{"formula": "MgLa2IrO6", "sg": "P21/c", "case": "(010) surface, 11.2 Å film", "xc": "DFT (PBEsol)", "electronic density of states near the Fermi level (within about 0.2 eV) [states/eV per atom]": 0.439, "near-EF spin polarization [%]": -66.17, "highest spin magnetic moment among all atomic sites [Bohr magnetons]": 0.481}
{"formula": "Ac2 Br1 H2 P1", "sg": "P-3m1", "case": "Se replacing Br, 1 in 4", "xc": "r2SCAN meta-GGA", "energy of substitution [eV]": 1.43}